Computed values

Within r²SCAN, a (10-11) slab of BaCs<sub>4</sub>I<sub>6</sub> in R-3c, #167 is found to have an E<sub>surf</sub> of 0.15 J m-2.
Sb<sub>24</sub>BAs<sub>7</sub>S<sub>48</sub> in Cm, #8 was studied in HSE06, where its calculated E<sub>g</sub> (with SOC) equals 1.58 eV.
ThIr3 in Pm-3m was studied in r²SCAN, where its density ρ equals 19.03 g/cc, its decomposition energy (negative if stable) equals 120 meV per atom, its cohesive energy E<sub>c</sub> equals 7.43 eV/atom and its total DOS at the Fermi energy equals 0.58 per eV per atom.
Within PBEsol, the (20-23) surface of Ta5N6 in P63/mcm is found to have an E<sub>surf</sub> of 2.44 J m-2.
Within r²SCAN, ordered Mg<sub>0.5</sub>Cd<sub>0.25</sub>Zn<sub>0.25</sub>O in I-42m, #121 is found to have an E<sub>form</sub> of -2.12 eV/atom.
ZnCu<sub>2</sub>Zr in Fm-3m, #225 was studied in r2SCAN+rVV10, where its calculated band gap equals 0.00 eV.
Pt3Cd in Pm-3m was studied in r²SCAN, where its bulk modulus B equals 211 GPa.
Within r²SCAN, a (010) slab of Ta<sub>3</sub>ScC<sub>4</sub> in Cmmm, #65 is found to have an E<sub>surf</sub> of 1.73 J m-2.
A (001) slab of Cu<sub>5</sub>Ba<sub>2</sub>Si<sub>4</sub> in C2/m, #12 (slab: large) was studied in BEEF-vdW, on RPBE's structures, where its H<sub>2</sub>O adsorption energy (BEEF-vdW) equals -0.66 eV, its NH<sub>3</sub> adsorption energy (BEEF-vdW) equals -0.69 eV and its H<sub>2</sub>O adsorption energy minus NH<sub>3</sub> adsorption energy using the BEEF-vdW functional equals 0.023 eV.
Within r²SCAN, zinc-blende AlP in F-43m is found to have a calculated band gap of 1.92 eV. In the lab, AlP (F-43m) shows a band gap of 2.45 eV (zincblende, 298 K, indirect).
LaMnSbO in P4/nmm was studied in r2SCAN+rVV10, where its atomic volume equals 21.3 Å³ per atom.
Within r²SCAN, a (131) slab of Cu<sub>2</sub>Ba<sub>4</sub>O<sub>7</sub> in Cmmm, #65 is found to have an E<sub>surf</sub> of 0.53 J m-2.